First-principles data

crystal; symmetry; functional; modulus of elasticity in shear [GPa]; Young's modulus E [GPa]
Ni29Ir2O32; C2/m, #12; r2SCAN+U; 99; 257
CuMgTeSe3O10; P1, #1; r2SCAN+rVV10; 20; 51
ScHf9N12; C2/m, #12; DFT (r2SCAN); 161; 391
Mg2CdTe3; Pnnm, #58; r2SCAN+rVV10; 12; 32
Ag3MgAu6Al2O6; Cm, #8; DFT (r2SCAN); 45; 122
La3InHf5Se3S10; C2/m, #12; DFT (r2SCAN); 19; 51
Cs2Cu4Te9; R3, #146; r2SCAN+rVV10; 7; 18
Pb4La4Th5O20; Cmcm; DFT (r2SCAN); 27; 69
Zr2Nb3Si4; P21/c, #14; DFT (r2SCAN); 117; 289
ordered Hf0.5Ti0.5Fe; Fm-3m, #225; DFT (r2SCAN); 104; 265
Bi4Ge3O12; I-43d; r2SCAN+rVV10; 47; 113
LiSiBO4; I-4, #82; DFT (r2SCAN); 77; 184
Mn3Al3Ge; P4/nmm, #129; DFT (r2SCAN); 74; 175
SrLa3Sc2Mg2Ge4H3; P4/nmm, #129; DFT (r2SCAN); 46; 111
LaRu2SiC; Cmcm, #63; DFT (r2SCAN); 73; 192
Ac3Ta3N8; P4/mbm; DFT (r2SCAN); 97; 249
Co4Ge; R-3m, #166; DFT (r2SCAN); 84; 221
LiMg4RhF12; Cmm2, #35; DFT (r2SCAN); 45; 117
Li3Zn4GaAl2Si10S10; Cm, #8; r2SCAN+rVV10; 35; 89
Hf3Si3As2Te; P4/nmm, #129; DFT (r2SCAN); 51; 121
MnFe3Al4; P4/mmm; DFT (r2SCAN); 72; 182
Na2Ba3O4; R-3m, #166; r2SCAN+rVV10; 37; 95
Y8Rh3Pd21; P-6m2; DFT (r2SCAN); 54; 145
Ba6PdCu; P-31c, #163; DFT (r2SCAN); 7; 18